[r²SCAN+rVV10//rev-vdW-DF2] CH3C(O)CHC(CH2)O* → CH2C(O)CHC(CH2)O* + H* on Rh(111) (remark: the same calculation in rev-vdW-DF2 missed its lab check; the slab's lower magnetic state isn't used): E_TS − E_IS, with the adsorbed reactant as initial state = 0.20 eV
[HSE06 on r²SCAN geometries] low-density a-InGaZnO4 (ρ = 4.75 g/cm³), In atom (neighbours O at 2.04, 2.06, 2.20 and 2.25 Å; nearest metal In at 3.26 Å; 2.31 Å from the defect) with the most spin in its sphere at an O vacancy (charge +1; the missing O was bonded to 3 In; nearest metals In at 2.1 Å, In at 2.3 Å, In at 2.5 Å, Ga at 3.2 Å and Zn at 3.6 Å) (remark: not checked against measurements; a learned potential made the glass; it may ionize in a larger cell; this method's Ga and In couplings were 30 to 70% too small in two measured radicals; the isotropic part lacks core polarization; this form is never the stable one in HSE06): ¹¹⁵In isotropic hyperfine coupling constant = 1763 MHz, ¹¹⁵In hyperfine interaction along the principal axis of weakest coupling = 1748 MHz, ¹¹⁵In hyperfine interaction along the principal axis of second-strongest coupling = 1752 MHz, principal hyperfine parameter A_ii of ¹¹⁵In (largest in magnitude) = 1787 MHz
[DFT (PBEsol)] AlMo3 (Pm-3n, no. 223), Al randomly substituted for Mo, 16% of Mo sites, equivalent to 12.0 per 100 total lattice sites: shortest Al–Al distance = 2.48 angstrom, minimum Al–Mo nearest-neighbor distance = 2.46 angstrom, shortest Mo–Mo distance = 2.33 angstrom
[DFT (PBEsol)] W_n cluster (n = 2) adsorbed on a 1T-phase PtSe2 monolayer, no chemical reaction with the support (remark: the same calculation in r2SCAN+rVV10 missed its lab check; rests on an intact structure that is metastable against reacting with the surface; the flat form isn't level): energy of the heaped or upright form less the flat-lying form = 0.45 eV
[HSE06 on r²SCAN+rVV10 geometries] non-polar orthorhombic HfO2 (space group Pbcn) co-doped with 3.12 cat.% Gd and 3.12 cat.% Ta, fully relaxed, single Hf30GdTaO64 SQS (remark: not checked against measurements; 4f levels left out): highest occupied energy level vs. that of the polar Pca2_1 polymorph, aligned on the anions = -0.37 eV, conduction band edge relative to that of the polar Pca21 phase, with levels aligned at the anions = 0.24 eV
[RPBE-D3//r²SCAN+rVV10] AlMe3 adsorbed on Si(111), with one CH3 on each top Si atom, coverage 0.87 per nm², intact (remark: not checked against measurements): ΔE_ads relative to ½ Al2(CH3)6(g) = 0.00 eV
[PBE0-D3(BJ)//ωB97X-D3(BJ)] gaseous Ta(NtBu)(NH2)3, name: triamido(tert-butylimido)tantalum (remark: not checked against measurements; the ion is at best metastable): EA_ad = -0.39 eV, VDE of the anion = 0.64 eV
[harmonic transition-state theory on r²SCAN+rVV10//rev-vdW-DF2] dissociation step H2(a) → 2 H(a) over Ru(0001) with an adlayer of 3.9 C2H5 per nm², slab cell with a surface area of 1.02 nm² (remark: the same calculation in rev-vdW-DF2 missed its lab check on clean surfaces' barriers): base-10 logarithm of the per-site reverse rate constant in s⁻¹ at 300 °C and unit coverages = 7.3, log10(s_r) at 300 °C, with s_r the reactive sticking coefficient without blocking by the layer = 0.0